We ran r²SCAN+rVV10 on a free-standing (-111) film of 6 cation layers cut from monoclinic (P21/c) HfO2 (2×1 cell, bare) (remark: not checked against measurements) and found that its ⟨q<sub>Bader</sub>⟩ of cations in cation layer 1 (surface layer = 1, average of both faces) is 2.62 e, its ⟨q<sub>Bader</sub>⟩ of cations in cation layer 2 (surface layer = 1, average of both faces) is 2.66 e and its ⟨q<sub>Bader</sub>⟩ of cations in cation layer 3 (surface layer = 1, average of both faces) is 2.66 e.
We ran harmonic transition-state theory on optB88-vdW//rev-vdW-DF2 on H loss from CH<sub>3</sub>NH<sub>2</sub>* to give CH<sub>2</sub>NH<sub>2</sub>* and H* on the Si-terminated (210) facet of HfSi (axis convention b < c < a) (remark: the same calculation in rev-vdW-DF2 missed its lab check on barriers) and found that its log10 of the forward rate constant in s⁻¹ at 200 °C is -0.5, its log10 of the forward rate constant in s⁻¹ at 300 °C is 1.7, its log10 of the forward rate constant in s⁻¹ at 400 °C is 3.3, its 300 °C reverse rate constant per site at unit coverages, log10(k/s⁻¹) is 8.0 and its log10 of the probability of reaction per surface impingement from the gas at 300 °C is -2.0.
When the reaction Ru(EtCp)2* → Ru(EtCp)* + (EtCp)* on Ru(10-15) is calculated with rev-vdW-DF2 (remark: this method puts whole depositions too far uphill), the energy of reaction with all species adsorbed separately is -2.40 eV.
We ran PBE0-D3(BJ)//ωB97X-D3(BJ) on the gas-phase dissociative ionization e⁻ + Mo(O2CH)3 → Mo(O2CH)2 + O2CH⁺ (rearranged) + 2 e⁻ (remark: not checked against measurements) and found that its 0 K thermochemical threshold energy is 11.60 eV.
When a free pair of neutral indium and cesium atoms (collision: head-on, energy: CM frame, electronic state: lowest found) is calculated with scalar-relativistic LDA (remark: not checked against measurements), the r<sub>min</sub>(E = 1000 eV) is 0.737 Å and the r<sub>min</sub>(E = 3000 eV) is 0.531 Å.
When a free pair of neutral ruthenium and tellurium atoms (collision: head-on, energy: CM frame, electronic state: lowest found) is calculated with scalar-relativistic PBE0 (remark: not checked against measurements), the r<sub>min</sub>(E = 1 eV) is 1.928 Å, the r<sub>min</sub>(E = 3 eV) is 1.857 Å, the r<sub>min</sub>(E = 10 eV) is 1.698 Å, the r<sub>min</sub>(E = 30 eV) is 1.490 Å, the r<sub>min</sub>(E = 100 eV) is 1.223 Å and the r<sub>min</sub>(E = 300 eV) is 0.967 Å.
We ran rev-vdW-DF2//r²SCAN+rVV10 on the reaction SiMe3(NMe2) → C5H14NSi* + H* (by C-H scission; SiMe3(NMe2) = (dimethylamino)trimethylsilane) on clean Cu(110) surface (1.08 nm² periodic slab model) (remark: r2SCAN+rVV10 missed its lab check on barriers) and found that its E<sub>a</sub> from the adsorbed state is 1.05 eV and its apparent barrier (transition state vs. separated reactants) is 0.13 eV.
When Ta<sub>i</sub> in orthorhombic HZO [#65] (chemical potentials referenced to the elemental phases) is calculated with rev-vdW-DF2 with HSE06 band edges (remark: a lower state may be missing; an unsure finite-size correction; not checked against measurements), the formation energy with the Fermi level at midgap is -0.35 eV and the preferred defect charge q with the electron chemical potential at mid-gap is 5 e.
We ran ωB97X-D3(BJ) on the vapor-phase conversion of MoOF<sub>4</sub> and CO to MoF<sub>4</sub> and CO<sub>2</sub> via oxygen transfer and found that its ΔS<sub>act</sub> at 298 K and 1 bar (triplet PES, separated reactants as reference) is -119.7 J/(mol K) and its zero-point component of ΔH‡ for the S = 1 pathway vs. separated reactants is -0.1 kJ mol⁻¹.
When dissociation of adsorbed cyclo[CCHCH<sub>2</sub>CH<sub>2</sub>CHCH] into cyclo[CCHCH<sub>2</sub>CHCHCH]* and H* on Co(0001) is calculated with harmonic transition-state theory on RPBE//rev-vdW-DF2, the log10 of the forward rate constant in s⁻¹ at 200 °C is 9.3, the log10 of the forward rate constant in s⁻¹ at 300 °C is 9.9, the log10 of the forward rate constant in s⁻¹ at 400 °C is 10.4 and the 300 °C reverse rate constant per site at unit coverages, log10(k/s⁻¹) is 8.1.
When a hydroxyl's H at interstitial H (charge +1) in low-density amorphous InGaZnO<sub>4</sub> (5.24 g/cm³) is calculated with LAK on r²SCAN geometries (remark: such values missed their lab check, which had only other elements; a learned potential made the glass; some sites aren't minima in HSE06; some sites include a lasting rearrangement of the glass), the magnitude of the ²H NQCC C_Q, 6-site average for O–H groups bound through O to 2 In and 1 Zn is 0.263 MHz, the magnitude of the ²H NQCC C_Q, 3-site average for O–H groups bound through O to 1 In and 1 Ga is 0.263 MHz, the size of the quadrupole coupling C_Q of ²H (mean over the 3 sites where its O is bonded to 1 In, 1 Ga and 1 Zn) is 0.271 MHz and the magnitude of the ²H NQCC C_Q, 3-site average for O–H groups bound through O to 1 In and 2 Zn is 0.288 MHz.
We ran r²SCAN on O interstitial in amorphous In-Ga-Zn-O (In:Ga:Zn = 1:3:2) (at a site where it rests at charge 0 as a peroxide ion, with O bonded to Zn at 1.98 Å, Zn at 2.07 Å, and O bonded to Ga at 1.85 Å, Ga at 2.13 Å) (remark: a learned potential made the glass; not checked against measurements, and a related check on crystals missed; one site in one model; includes a lasting rearrangement of the glass) and found that its transition level ε(0/2-) measured from the VBM is 0.81 eV.